{"compound": "melt-quenched amorphous InGaZnO4 (quench rate 270 K/ps)", "system": "Ga atom (neighbours O at 1.83, 1.85, 1.85 and 1.86 Å; nearest metal Zn at 3.13 Å; 3.06 Å from the defect) at interstitial H (charge 0; as H on metal; nearest metals Zn at 1.7 Å, In at 2.1 Å, Ga at 2.7 Å, Zn at 2.8 Å and Ga at 3.0 Å)", "method": "r²SCAN", "remark": "a learned potential made the glass; the structure isn't a minimum in HSE06; this form is never the stable one in HSE06", "net s spin on the atom (in its PAW sphere) [electrons]": -0.001, "net p spin on the atom (in its PAW sphere) [electrons]": -0.003, "net d spin on the atom (in its PAW sphere) [electrons]": 0.001}
{"compound": "a-GaZnO (Ga:Zn = 1:1)", "system": "Zn atom (neighbours O at 1.94, 2.00, 2.02 and 2.03 Å; nearest metal Zn at 2.78 Å; 4.99 Å from the defect) at an O vacancy holding one H (charge 0; as H on metal; the missing O was bonded to 1 Ga and 3 Zn; nearest metals Ga at 1.9 Å, Zn at 2.4 Å, Zn at 2.6 Å, Ga at 2.8 Å and Zn at 2.9 Å)", "method": "r²SCAN", "remark": "a learned potential made the glass; this form is never the stable one in HSE06", "net s spin on the atom (in its PAW sphere) [electrons]": -0.002, "net p spin on the atom (in its PAW sphere) [electrons]": 0.003, "net d spin on the atom (in its PAW sphere) [electrons]": 0.011}
{"compound": "amorphous In-Ga-Zn-O (In:Ga:Zn = 5:1:6)", "system": "In atom (neighbours O at 2.10, 2.13, 2.15 and 2.17 Å; nearest metal Zn at 3.01 Å; 2.05 Å from the defect) with the most spin in its sphere at an O vacancy (charge +1; the missing O was bonded to 1 In and 3 Zn; nearest metals Zn at 1.8 Å, In at 2.0 Å, Zn at 2.5 Å, Zn at 2.8 Å and Zn at 3.7 Å)", "method": "LAK on r2SCAN geometries", "remark": "a learned potential made the glass; it may ionize in a larger cell; this form is never the stable one in HSE06", "net s spin on the atom (in its PAW sphere) [electrons]": 0.094, "net p spin on the atom (in its PAW sphere) [electrons]": 0.076, "net d spin on the atom (in its PAW sphere) [electrons]": 0.008}
{"compound": "amorphous In-Ga-Zn-O (In:Ga:Zn = 4:2:3)", "system": "In atom (neighbours O at 2.05, 2.11, 2.11, 2.19 and 2.55 Å; nearest metal Zn at 3.05 Å; 4.22 Å from the defect) at an O vacancy (charge +1; the missing O was bonded to 1 In, 1 Ga and 1 Zn; nearest metals Ga at 1.7 Å, Zn at 1.9 Å, In at 2.1 Å, In at 3.2 Å and Ga at 3.3 Å)", "method": "r²SCAN", "remark": "a learned potential made the glass; this form is never the stable one in HSE06", "net s spin on the atom (in its PAW sphere) [electrons]": 0.002, "net p spin on the atom (in its PAW sphere) [electrons]": 0.000, "net d spin on the atom (in its PAW sphere) [electrons]": 0.000}
{"compound": "a-GaZnO (Ga:Zn = 5:1)", "system": "Ga atom (neighbours O at 1.81, 1.87, 1.90 and 1.92 Å; nearest metal Ga at 3.08 Å; 4.01 Å from the defect) at an O vacancy (charge +1; the missing O was bonded to 3 Ga; nearest metals Ga at 1.8 Å, Ga at 1.9 Å, Ga at 2.9 Å, Zn at 3.7 Å and Ga at 3.7 Å)", "method": "HSE06 on r2SCAN geometries", "remark": "a learned potential made the glass; this form is never the stable one in HSE06", "net s spin on the atom (in its PAW sphere) [electrons]": 0.011, "net p spin on the atom (in its PAW sphere) [electrons]": 0.009, "net d spin on the atom (in its PAW sphere) [electrons]": 0.001}
{"compound": "amorphous In-Ga-Zn-O (In:Ga:Zn = 1:3:6)", "system": "Zn atom (neighbours O at 1.89, 2.06 and 2.07 Å; nearest metal Zn at 2.64 Å; 1.95 Å from the defect) with the most spin in its sphere at an O vacancy (charge +1; the missing O was bonded to 4 Zn; nearest metals Zn at 1.9 Å, Zn at 2.0 Å, Zn at 2.8 Å, Zn at 2.9 Å and Zn at 3.2 Å)", "method": "LAK on r2SCAN geometries", "remark": "a learned potential made the glass; this form is never the stable one in HSE06", "net s spin on the atom (in its PAW sphere) [electrons]": 0.086, "net p spin on the atom (in its PAW sphere) [electrons]": 0.064, "net d spin on the atom (in its PAW sphere) [electrons]": 0.000}
{"compound": "amorphous In-Ga-Zn-O (In:Ga:Zn = 1:4:1)", "system": "In atom (neighbours O at 2.06, 2.07, 2.10 and 2.13 Å; nearest metal Ga at 3.27 Å; 4.16 Å from the defect) at an O vacancy (charge +1; the missing O was bonded to 1 In, 1 Ga and 1 Zn; nearest metals In at 2.0 Å, Ga at 2.1 Å, Zn at 2.2 Å, Ga at 3.3 Å and Ga at 3.7 Å)", "method": "HSE06 on r2SCAN geometries", "remark": "a learned potential made the glass; this form is never the stable one in HSE06", "net s spin on the atom (in its PAW sphere) [electrons]": 0.001, "net p spin on the atom (in its PAW sphere) [electrons]": 0.000, "net d spin on the atom (in its PAW sphere) [electrons]": 0.000}
{"compound": "a-InGaO (In:Ga = 3:1)", "system": "O atom (neighbours In at 2.06 Å (which has 6 O), In at 2.07 Å (6 O), In at 2.14 Å (4 O); 3.14 Å from the defect) at an O vacancy holding one H (charge 0; as H on metal; the missing O was bonded to 2 In and 1 Ga; nearest metals In at 2.0 Å, In at 2.1 Å, In at 3.4 Å, In at 3.5 Å and In at 3.7 Å)", "method": "LAK on r2SCAN geometries", "remark": "a learned potential made the glass; this form is never the stable one in HSE06", "net s spin on the atom (in its PAW sphere) [electrons]": 0.007, "net p spin on the atom (in its PAW sphere) [electrons]": 0.081}
{"compound": "amorphous In-Ga-Zn-O (In:Ga:Zn = 1:2:1)", "system": "O atom (neighbours Ga at 1.86 Å (which has 4 O), Ga at 1.92 Å (4 O), Zn at 2.15 Å (4 O), In at 2.39 Å (5 O); 3.26 Å from the defect) at an O vacancy (charge +1; the missing O was bonded to 1 In, 1 Ga and 1 Zn; nearest metals Ga at 1.9 Å, Zn at 2.0 Å, In at 2.6 Å, In at 3.1 Å and Ga at 3.4 Å)", "method": "HSE06 on r2SCAN geometries", "remark": "a learned potential made the glass; this form is never the stable one in HSE06", "net s spin on the atom (in its PAW sphere) [electrons]": 0.008, "net p spin on the atom (in its PAW sphere) [electrons]": 0.043}
{"compound": "a-InGaO (In:Ga = 1:1)", "system": "O atom (neighbours Ga at 1.89 Å (which has 4 O), Ga at 1.91 Å (3 O), Ga at 2.02 Å (5 O); 3.48 Å from the defect) at an O vacancy (charge +1; the missing O was bonded to 3 Ga; nearest metals Ga at 2.0 Å, Ga at 2.0 Å, Ga at 2.4 Å, In at 3.4 Å and Ga at 3.7 Å)", "method": "r²SCAN", "remark": "a learned potential made the glass; it may ionize in a larger cell; this form is never the stable one in HSE06", "net s spin on the atom (in its PAW sphere) [electrons]": 0.005, "net p spin on the atom (in its PAW sphere) [electrons]": 0.037}
{"compound": "amorphous In-Ga-Zn-O (In:Ga:Zn = 1:3:2)", "system": "In atom (neighbours O at 2.08, 2.13, 2.18, 2.20 and 2.22 Å; nearest metal Zn at 3.04 Å; 3.1 Å from the defect) at interstitial H (charge 0; as H on metal; nearest metals In at 2.2 Å, Ga at 2.7 Å, Ga at 2.9 Å, Zn at 3.0 Å and Zn at 3.0 Å)", "method": "LAK on r2SCAN geometries", "remark": "a learned potential made the glass; this form is never the stable one in HSE06", "net s spin on the atom (in its PAW sphere) [electrons]": -0.001, "net p spin on the atom (in its PAW sphere) [electrons]": -0.001, "net d spin on the atom (in its PAW sphere) [electrons]": 0.000}
{"compound": "a-InGaO (In:Ga = 1:2)", "system": "In atom (neighbours O at 2.04, 2.10, 2.17, 2.26, 2.37 and 2.41 Å; nearest metal Ga at 2.96 Å; 5.94 Å from the defect) at an O vacancy holding one H (charge 0; as H on metal; the missing O was bonded to 2 In and 1 Ga; nearest metals Ga at 1.8 Å, In at 2.2 Å, In at 2.3 Å, Ga at 3.0 Å and Ga at 3.4 Å)", "method": "r²SCAN", "remark": "a learned potential made the glass; this form is never the stable one in HSE06", "net s spin on the atom (in its PAW sphere) [electrons]": 0.002, "net p spin on the atom (in its PAW sphere) [electrons]": 0.001, "net d spin on the atom (in its PAW sphere) [electrons]": 0.000}